Simulation summary

Al3 As1 P2 (space group P3m1) by GGA-PBEsol => calculated widest band gap in the vicinity of the Fermi level 1.216 eV, calculated gap between the highest occupied and lowest unoccupied levels 1.216 eV